{"compound": "Pt2Al3", "space_group": "P-3m1", "system": "free-standing [0001] nanowire (d = 0.97 nm), 24 atoms/cell, cell formula Al14Pt10, 300 K, I ∥ wire axis", "method": "PBEsol on rescaled r²SCAN geometries", "remark": "not checked against measurements", "ballistic Landauer conductance [G₀]": 4.79, "ballistic Landauer conductance per cross-sectional area G/A [×10¹⁵ S/m²]": 0.506, "ballistic conductance per unit area normalised by its bulk value": 1.53, "conductivity normalised by its bulk value at the same constant τ": 1.03}
{"compound": "W2N", "space_group": "I4_1/amd", "system": "free-standing [100] nanowire (d = 0.46 nm), 6 atoms/cell, cell formula W4N2, 300 K, I ∥ wire axis", "method": "RPBE on rescaled r²SCAN geometries", "remark": "not checked against measurements; very sensitive to the Fermi level; run without spin, though it may be magnetic", "ballistic conductance at -0.2 eV relative to the Fermi level [G₀]": 3.00, "ballistic conductance at -0.1 eV relative to the Fermi level [G₀]": 2.54, "ballistic conductance at +0.1 eV relative to the Fermi level [G₀]": 1.99, "ballistic conductance at +0.2 eV relative to the Fermi level [G₀]": 2.13}